compound & symmetry & functional & result \\
\hline
tetragonal NpGa₆ & P4/nbm, #125 & PBE & density 8.02 g/cm³; energy above competing phases 47 meV/atom; cohesive energy 3.09 eV/atom; states at Fermi level 1.18 per eV per atom \\
rhombohedral Li₂CoCrO₄ & R3̄m, #166 & r2SCAN+U & density 4.66 g/cm³; energy above competing phases 32 meV/atom \\